Calculated properties

Calculations on the band of the Si-O stretch of OH bonded to Si and Zn (one mode per cell) at the reacting site after the step Zn-O-H* + Hf(NMe2)4 → Zn-O-Hf(NMe2)3* + HNMe2 (earlier: ZnMe2 binds at O-H and loses Me as CH4, then H2O replaces the grafted group's Me with OH, releasing CH4) on alpha-cristobalite SiO2 (101) surface carrying 4.9 × 10¹⁴ single silanols/cm² (in-plane cell area of 1.6 nm²) with rev-vdW-DF2 (remark: such values missed their lab check in r2SCAN+rVV10; the product may have lower forms) yield a harmonic wavenumber of 823 cm-1.

Calculations on initially bare α-Al2O3(0001), after replacing 2.9 O per nm² by S (surface area of 1.37 nm² per cell) with HSE06//r²SCAN+rVV10 (remark: a rebuilt layer, which a real surface needn't reach) yield a highest occupied level of the slab's upper half (relative to vacuum) of -6.94 eV and a lowest unoccupied level of the slab's upper half (relative to vacuum) of -3.10 eV.

With HSE06 + one-dimensional multiphonon theory, we obtain for N on C's site next to interstitial N in 4H-SiC (P63mc) (on the hexagonal site of C, net spin 1 μB at charge +1 and 0 μB at charge 0, in a metastable form at charge +1) (remark: such values missed their lab check badly, and real capture can be far faster) a direct multiphonon capture cross-section at 300 K (hole capture at charge 0) of 2.3e-16 cm², a direct multiphonon capture cross-section at 150 K (hole capture at charge 0) of 3.3e-16 cm², a direct multiphonon capture cross-section at 450 K (hole capture at charge 0) of 1.9e-16 cm², a direct multiphonon capture coefficient at 300 K (hole capture at charge 0) of 2.1e-09 cm³/s and an activation energy of the capture cross-section near 300 K (hole capture at charge 0) of -0.01 eV.

Calculations on the first transition state in the aqueous cleavage of the Si-O bond of Si(CH3)F2-OSiH3 (a cluster model of a low-k organosilicate) by HF with H3O⁺ (3 further explicit waters, etchant at 1 mol/L, its parts already together, associative path; at this point: Si-F forms and H transfer) with B3LYP-D4/C-PCM yield a Si-O distance (bond to the leaving group) of 1.653 Å, a magnitude of the imaginary frequency of 232 cm-1, a Si-F distance (forming bond) of 2.185 Å and an angle between the forming bond and the bond to the leaving group of 82 degrees.

Calculations on a H_i-Fe_Ga pair in beta-Ga2O3 (No. 12) (ground-state configuration in each charge state) with DD-r²SCAN (remark: the pair may not be bound; not checked against measurements) yield a relaxation volume (charge +2, Fermi level at the valence band top) of 2.5 Å³ and a relaxation volume (charge +2, Fermi level at the conduction band bottom) of 16.9 Å³.

Calculations on Si on Ga's site with added H near the interface of Al2SiO5 on GaN(0001) (distance from interface 1 3.5 Å, within GaN, (0001) Ga-face in contact with Al2SiO5) with HSE06 (remark: one site in one model; the passivant doesn't stay bonded at the defect; this method missed its lab check) yield an isotropic H-1 hyperfine coupling of the atom with the most spin (charge state +1) of 1159.5 MHz.

Calculations on a C atom (bonded to 2 H, O and C) of intact adsorbed EtOH on (0001) surface of AlN with three fluorine atoms for every four outermost aluminum atoms (surface coverage 1.00 nm⁻²) with r²SCAN ΔSCF on r²SCAN+rVV10 geometries (remark: its lab check passed, but had no case like this; the slab has an unscreened polarization field; the slab's own field lowers the top's lines by roughly 0.55 eV against the substrate's; a bond of the surface opens) yield a core-level C 1s binding energy (from the vacuum level of the adsorbate-free surface, calibrated to one measured line) of 292.63 eV.

With HSE06 on r²SCAN geometries, we obtain for Zn2SnO4 (P4122) with H at 1.5×10²¹ cm⁻³ on 3.12% of O sites (neutral charge state, periodic dopant images, 3 Zn and 1 Sn nearest neighbours, cell held at the pristine r2SCAN lattice, site symmetry 1, SOC neglected) (remark: this method missed its lab check) an optical effective mass of the electrons of 0.535 m_e and a unscreened plasma energy of 1.99 eV.

Calculations on the etch step F2(g) → F (on 1 O) + F (on 1 Ti) (F2 breaking its F-F bond) on clean TiO2 anatase (101) (simulation cell of 1.16 nm²) with HSE06-D3(BJ)//r²SCAN+rVV10 yield a theoretical gap of the thin slab with its surface states (before the step) of 4.04 eV, a highest occupied level of the slab (before the step, relative to vacuum) of -8.58 eV, a lowest unoccupied level of the slab (before the step, relative to vacuum) of -4.54 eV, a theoretical gap of the thin slab with its surface states (at the transition state) of 3.10 eV and a theoretical gap of the thin slab with its surface states (with the products adsorbed) of 4.03 eV.

With HSE06 (partly with r²SCAN force constants) + T-matrix and Boltzmann transport, we obtain for P_O in monoclinic HfO2 (No. 14) (3-fold O site, q = -1, P relaxed off-site, 1e20 cm⁻³ defects, no phonon-carrier scattering, isotropic average) (remark: the same calculation in r2SCAN missed its lab check on dopants that give free carriers; the defect's scattering is probably a little low; the host's anharmonic force constants fit less well than usual) a lattice thermal conductivity at 200 K of 14.3 W/(m K), a lattice thermal conductivity at 400 K of 7.85 W/(m K) and a lattice thermal conductivity at 600 K of 5.60 W/(m K).

With r2SCAN, we obtain for an In atom (bonded to 6 O; 3.31 Å from the defect) at interstitial H (charge -1; as H on metal; nearest metals Zn at 1.7 Å, Zn at 1.9 Å, Zn at 2.5 Å, Zn at 2.8 Å and Zn at 3.1 Å) in amorphous oxide with a metal composition of In:Ga:Zn = 2:1:3 (remark: not checked against measurements; a learned potential made the glass; usually not the lowest form at this charge; includes a lasting rearrangement of the glass; without the cell's charged background, about 0.2 eV higher per unit of positive charge; with the core hole its sign may differ) an initial-state In 1s binding-energy shift (relative to its element's mean in the defect-free film) of -0.21 eV and an initial-state In 1s binding-energy shift (relative to the same atom without the defect) of -0.09 eV.

Calculations on a shorted capacitor of wurtzite Al0.67Sc0.33N (0001) on Pt(111) and under Ti(0001) (8 cation planes thick, ordered alloy with zigzag chains of the rarer cation, fcc Pt and hcp Ti strained to fit the film, single domain, polarized toward the top interface, planes counted from the interface that the polarization points away from) with r²SCAN+rVV10 (remark: not checked against measurements; an electrode reconstructed; an interface reacted) yield an out-of-plane polar cation-anion offset in cation plane 7 of 0.54 Å and an out-of-plane polar cation-anion offset in cation plane 8 of -2.29 Å.

With ωB97M-V/SMD//B3LYP-D4 with 12 explicit outer waters, we obtain for the [Hf(C6H5O3)(OH)3(H2O)2] species in an aqueous medium (pentagonal bipyramidal, singlet, ligand bound by 1 carbonyl O and 1 phenolic O; ligand, in any protonation state: maltolate) a total intrinsic atomic orbital charge on the outer waters of -0.26 e.

Calculations on the band of the antisymmetric Si-C stretch of CH3 bonded to Si (mixed with the rock of CH3 bonded to Si; skeletal bend at Si bonded to two C and two N; the higher in wavenumber of 2 such; one mode per cell) at the reacting site after the step N-H* + SiMe2(NMe2)2 → N-SiMe2(NMe2)* + HNMe2 on β-phase Si3N4 (0001) surface with areal densities of 6.0 NH2/nm² and 6.0 NH/nm² (in-plane cell area of 1.5 nm²) with rev-vdW-DF2 (remark: the product may have lower forms) yield a mean length of the stretching bonds of 1.882 Å.

Calculations on a C atom (in C9H17HfN2; bonded to H, 2 C and Hf; one of 5 alike) of reacted HfCp(NMe2)3 (split into C9H17FHfN2 (with F from the slab, with no bond to the surface) and C2H6N (on Si)) on F-covered Si(100)-p(2×1) with all dimers doubly occupied (one F per dimer Si) (surface coverage 0.85 nm⁻²) with r²SCAN+rVV10 (remark: other products may be lower) yield a bond length C-H of 1.08 Å, a shortest bond length C-C of 1.41 Å, a longest bond length C-C of 1.42 Å, a bond length C-Hf of 2.52 Å and a height above the adsorbate-free surface's top heavy atom of 4.0 Å.

With HSE06 on r²SCAN geometries, we obtain for migration of the Ag interstitial in MoP (No. 187) (remark: not checked against measurements; a hybrid on so coarse a k-mesh is unreliable in a metal) a migration barrier (within the (001) plane) of 0.97 eV.

With PBEsol on rescaled r²SCAN geometries, we obtain for the Cl-F pair (Cl off-centre on a vacant Ru site and F off-centre on a vacant Ru site) in Ru (P63/mmc) (96-site supercell, 2.56 Å apart, on lattice sites 2.65 Å apart, sharing no host neighbours, Cl beside 4 Ru, F beside 3 Ru) (remark: the same calculation in r2SCAN missed its lab check on indium's pairs in Cu and Ag; may include binding to the vacancies beside the guests) a binding energy (positive if they attract) of 1.333 eV.

Calculations on gaseous WCl5(NHtBu)⁻ (doublet, anion of: (tert-butylamido)pentachlorotungsten) with ωB97X-D3(BJ) yield a zero-point energy of 3.959 eV.

With LAK on r²SCAN geometries, we obtain for a Ga atom (bonded to 4 O; 2.42 Å from the defect) at an O vacancy holding two H (charge 0; as two H on metals; the missing O was bonded to 1 In and 2 Ga; nearest metals Ga at 1.8 Å, In at 2.2 Å, Ga at 2.4 Å, Ga at 3.4 Å and Ga at 3.8 Å) in amorphous oxide with a metal composition of In:Ga:Zn = 2:3:1 (remark: such values missed their lab check; a learned potential made the glass) a quadrupole coupling C_Q of ⁷¹Ga of 28.1 MHz.

Calculations on the MoO(CH3)Cl3 + Al(CH3)3 → MoO(CH3)2Cl2 + Al(CH3)2Cl ligand-exchange transition state in the gas phase (on the singlet potential energy surface) with ωB97X-D3(BJ) yield a Al-Cl distance (forming bond) of 2.16 Å and a Al-Cl Mayer bond order (forming bond) of 0.87.

With HISS, we obtain for a Ge dangling bond (backed by two Si and one Ge) with N in place of the Ge near the interface of SiO2 on relaxed Si0.5Ge0.5(001) (0.5 Å into the Si0.5Ge0.5 from interface 2) (remark: one site in one model; one charge is only metastable; the same calculation in HSE06 missed its lab check) a transition level above valence band of Si0.5Ge0.5 (-1/-2) of 1.26 eV.

Calculations on the band of the rock of CH3 bonded to Si (the highest in wavenumber of 3 such; 3 modes per cell) at the reacting site after the step O-H* + SiMe3(NMe2) → O-SiMe3* + HNMe2 on TiN(111), with a full layer of O in the places of the next N, and H on one O in three (0.9 nm² cell) with rev-vdW-DF2 (remark: such values missed their lab check in r2SCAN+rVV10; an idealized termination; the product may have lower forms) yield a harmonic wavenumber (intensity-weighted mean) of 851 cm-1.

With HSE06 ΔSCF, we obtain for an Al atom (bonded to 3 O at 1.78 to 1.86 Å and 1 Al at 2.67 Å; 1.6 Å from the defect's centre; 4.0 Å into the amorphous Al2O3 from the interface) at an O vacancy (charge -2; 5.2 Å into the amorphous Al2O3 from the interface) in a stack of amorphous Al2O3 on amorphous SiO2 (remark: atoms' shifts narrowly missed their lab check; one small model of the interface; the frozen core made Al's shifts 12% off in test molecules) a core-level Al 2p binding-energy shift (relative to the same atom without the defect) of -2.51 eV.

Calculations on gaseous SnEt2Cl2 (name: dichlorodiethyltin) with binary-encounter-Bethe (BEB) theory on G0W0 levels//ωB97X-D3(BJ) (remark: not checked against measurements) yield a total electron-impact ionization cross section at 100 eV of 21.8 Å², a total electron-impact ionization cross section at 200 eV of 16.7 Å², a total electron-impact ionization cross section at 500 eV of 9.55 Å² and a total electron-impact ionization cross section at 1000 eV of 5.72 Å².